Computed values

formula  system  theory  remark  Hf-177 isotropic HFCC [MHz]  ¹⁷⁷Hf anisotropic hyperfine parameter b (A∥ = a + 2b) [MHz]
ferroelectric orthorhombic HfO2  defect pair of a tantalum atom occupying a hafnium lattice site and a nitrogen atom occupying an oxygen lattice site, charge +1, spin 1/2, on the O site with 3 Hf at a mean 2.10 Å, about C1 symmetry, nucleus: Hf with 6 O at 2.03 to 2.24 Å and 1 N at 2.25 Å, 2.25 Å from the atom with the most spin  PBEsol on HSE06 geometries  hardly checked against measurements for such a metal; the electron may be partly the host's own; the isotropic part lacks core polarization  -12.3  -0.43